Task: estimate the MACE-MPA-0 (machine-learned potential) result for ordered Mg2Sn0.5Si0.5O4 (F-43m).
Answer: volume 11 Å³/atom